## Cs2Rb2Cd4SbAs3 in I4mm
PBEsol+D3(BJ) results
remark: doubtful: the gap is so narrow that the bands may be crossed or inverted
theoretical VBM–CBM gap: 0.03 eV

## CsRbCd2P2 in P-3m1, neutral cadmium-on-phosphorus antisite defect, relative to the pure elements, supercell of 24 atoms
LDA results
remark: doubtful: it includes the strain energy of another functional's geometry
defect formation energy: 1.65 eV

## Sr3PbTe4 in P4/mmm, neutral strontium-on-lead antisite defect, 32-atom simulation cell
evGW0@r2SCAN results
theoretical largest E_g near the Fermi energy: 2.039 eV
theoretical E_LUMO − E_HOMO: 2.039 eV

## Zr2Si in I4/mcm
LDA results
mean density of states in a window of roughly ±0.4 eV centred on E_F: 0.625 states/eV per atom

## Nb5Mo4Al in P4/mmm
PBEsol results
atomic volume: 16.4 A^3/atom

## Pt2Cu3Al2 in R3m, neutral Al vacancy (next to 6 Al and 6 Cu), 28-atom cell, from the pure elements
r2SCAN+D3(BJ)-ATM results
remark: doubtful: it includes the strain energy of another functional's geometry
defect formation energy: 1.47 eV

## CsSnBiBr6 in P-31c
PBEsol results
lattice parameter a: 7.517 angstrom
unit-cell parameter c: 15.73 angstrom
mass per unit volume: 4.056 g cm⁻³
nearest-neighbor distance averaged over all atoms: 2.957 angstrom
average nearest-neighbor distance around Br (CN = 2): 2.914 angstrom

## IrCoNi2Al4 in R-3m, palladium substituting for iridium, substitution level 1/4
r2SCAN results
remark: doubtful: two programs disagree under PBEsol
net spin magnetisation per cell: 6.989 Bohr magnetons

## HfSTe in P3m1, two-dimensional (2D) nanosheet, 1-layer
rVV10 results
cleavage energy E_cl: 0.38 J m-2

## NaSr2InBr6 in R3, neutral missing bromine atom (site 2 of 2), 30-atom simulation cell
HSE06 results
theoretical largest E_g near the Fermi energy: 2.560 eV
theoretical E_LUMO − E_HOMO: 1.150 eV
net spin magnetisation per cell: 1 Bohr magnetons
maximum local spin moment: 0.177 Bohr magnetons

## Ni2Ge in P-62m
HISS results
mean density of states in a window of roughly ±0.4 eV centred on E_F: 0.193 states/eV per atom

## NiCuTe in P4/nmm, (001) surface, 17.3 Å film
PET-OMat-S (machine-learned potential) results
surface formation energy: 0.42 J m-2

## FeCo2Pd2 in P-1
r2SCAN results
net magnetic moment μ: 1.46 μB/atom

## NiCu4 in I4/mmm, (101) surface, 5.0 Å film
PBEsol results
mean density of states in a window of roughly ±0.2 eV centred on E_F: 0.730 states/eV per atom

## Zn2SiGeP4 in I-4
PBEsol+D3+SOC results
directional harmonic mean hole mass ⟨1/m_h*⟩⁻¹: 0.259 mₑ

## AgCuNiSn in Ama2
MACE-MPA-0 (machine-learned potential) results
E_f: 0.00 eV/atom